formula; symmetry; functional; remark; FeTa2S6–FeNb2S6 mixing energy (Cm endmembers as reference) [meV atom⁻¹]
FeNbS6Ta; P1; PBEsol; doubtful: it includes the strain energy of another functional's geometry; -0.343